gaseous SbCl2(OiPr)⁺ (doublet, cation of: dichloro(isopropoxo)antimony) was studied in ωB97X-D3(BJ) (remark: the ion is at best metastable), where its zero-point energy equals 2.688 eV.
Within harmonic transition-state theory on rev-vdW-DF2, the reaction AlH3(N(CH3)3)* → AlH2(N(CH3)3)* + H* on Al/Rh-terminated RhAl(110) precovered with 5.9 Cl per nm² (1.01 nm² cell) (remark: this method missed its lab check on clean surfaces' barriers; the layer rearranges into a higher form than its reference, and a lower one may exist; may be too fast, as any rise to the separated fragments isn't counted) is found to have a log10 of the forward rate constant in s⁻¹ (200 °C) of 11.7, a log10 of the forward rate constant in s⁻¹ (300 °C) of 12.0, a log10 of the forward rate constant in s⁻¹ (400 °C) of 12.1 and a log10 of the reaction probability per collision from the gas (300 °C, if the layer doesn't block it) of 0.0.
the reaction HfI4(g) + 1/2 Si2Cl6(g) + 7/2 H2(g) → HfSi(s) + 3 HCl(g) + 4 HI(g) was studied in optB88-vdW//rev-vdW-DF2 (remark: this method missed its lab check, putting depositions too far uphill), where its electronic reaction energy equals 6.04 eV, its reaction free energy with each gas at 1 bar (200 °C) equals 4.54 eV, its reaction free energy with each gas at 1 bar (300 °C) equals 4.25 eV and its reaction free energy with each gas at 1 bar (400 °C) equals 3.96 eV.
the gas-phase protonolysis TS for BBr$_2$OCH$_3$ + CH$_3$OH → BBr(OCH$_3$)$_2$ + HBr (via the spin-singlet route) was studied in ωB97X-D3(BJ), where its B-Br distance (breaking bond) equals 2.62 Å, its B-Br Mayer bond order (breaking bond) equals 0.43, its H-O distance (breaking bond) equals 1.09 Å, its H-O Mayer bond order (breaking bond) equals 0.59, its B-O distance (forming bond) equals 1.49 Å and its B-O Mayer bond order (forming bond) equals 0.93.
An unsupported Ø 0.59 nm nanowire with [001] axial orientation, made of W$_2$N in I4$_1$/amd (periodic W$_{12}$N$_6$ cell of 18 atoms, current parallel to the wire, at 300 K) was studied in PBEsol on rescaled r²SCAN geometries (remark: not checked against measurements; functionals differ widely on its moments; very sensitive to the Fermi level), where its ballistic conductance equals 0.869 G₀, its ballistic conductance per cross-sectional area equals 0.245 ×10¹⁵ S/m², its ratio to the bulk's ballistic conductance per area equals 0.330 and its ratio to the bulk's conductivity (at the same constant relaxation time) equals 0.154.
Within r2SCAN, Zn interstitial at the As-core 30° Shockley partial dislocation in AlAs in F$\bar{4}$3m (Burgers vector 1/6⟨112⟩, line along ⟨110⟩, glide plane (111), core structure: glide set, with its core atoms paired along the line, one defect per 16.1 Å of line) (remark: this method missed its lab check in Si) is found to have a binding energy to the dislocation (positive if they attract, Fermi level 0.69 eV above the valence band) of 2.02 eV and a binding energy to the dislocation (positive if they attract, Fermi level 1.05 eV above the valence band) of 2.74 eV.
Within r2SCAN, a Zn atom (bonded to 5 O at 2.03 to 2.12 Å) in amorphous In-Ga-Zn oxide (In:Ga:Zn = 5:1:3) (defect-free, quenched sample 5) (remark: such values missed their lab check; a learned potential made the glass) is found to have a quadrupole coupling C_Q of ⁶⁷Zn of 16.2 MHz and a field-gradient asymmetry η of 0.32.
the MoO$_2$Cl$_2$·CH$_3$C(O)OH reactant complex preceding gas-phase protolysis to MoO$_2$(CH$_3$C(O)O)Cl + HCl (spin multiplicity 1) was studied in ωB97X-D3(BJ), where its entropy at 298 K and 1 bar relative to the separated reactants equals -153.2 J/(mol K) and its total Hirshfeld charge on the first reactant's atoms equals -0.12 e.